Simulation summary

tetragonal MnTiGeO6 (space group P4_2nm), at 600 kelvin | r²SCAN+U | lattice thermal conductivity along the a axis 7.7 W/mK | κL along b 7.7 W/mK | κL along c 9.8 W/mK
C15 TiCr2, at 600 kelvin | DFT-r2SCAN (remark: metallic, and in good metals electrons carry most of the heat; by r2SCAN, their part is 52 W/(m K) at 300 K; the lattice part leaves out scattering by electrons, so may be too high) | lattice contribution to the thermal conductivity 54 W/mK | kL (no isotope scattering) 62 W/mK | phonon thermal conductivity κph in grains of size 100 nm 35 W/mK | thermal diffusivity α (lattice only) 18 mm²/s | heat capacity at constant volume (Cv) 3.04 MJ/(m³ K) | anharmonic linewidth/frequency (heat-capacity-weighted, %) 0.21